Calculated properties

PET-OMat-S (machine-learned potential) gives LiNbPtZn (space group F-43m) a bulk modulus of 143 GPa.
r2SCAN predicts that In3AlAs4 (space group P-43m) (remark: without LO-TO splitting) has a top optical phonon of 328 cm-1.
RPA@r2SCAN predicts that MgV2O6 (space group C2/m) (remark: doubtful: it includes the strain energy of another functional's geometry) has an energy of formation of -2.50 eV/atom. Measurements on it find a formation enthalpy of -2208.3 kJ/mol (298 K).
PBEsol gives Li2LaAlO4 (space group I-42m) (ε_biax = +2.4% in the (110) plane) (remark: without LO-TO splitting) a top optical phonon of 668 cm-1.
r2SCAN predicts that CsAsO3 (space group Pmmn) (remark: doubtful) has a hole mass (harmonic mean over directions) of 3.447 m_e.
r2SCAN predicts that PbBiO2F (space group P21/m) (+0.75% uniaxial strain along [001]) has a computed smallest direct gap of 2.864 eV.
r2SCAN predicts that Zn4Se3SF4 (space group P1) has a density of 4.062 g/cm³, a mean distance to the nearest neighbour of 2.061 Å, a lattice constant a of 5.934 Å, a lattice constant b of 6.328 Å, a lattice constant c of 6.655 Å and a mean distance from Se to its 3 nearest neighbours of 2.401 Å.
PBEsol predicts that In2Ga2PAs3 (space group R3m) (ε_biax = +2% in the (10-10) plane) has an energy relative to the unstrained cell of 7.296 meV/atom and a mean in-plane stress, positive in tension of 2.335 GPa.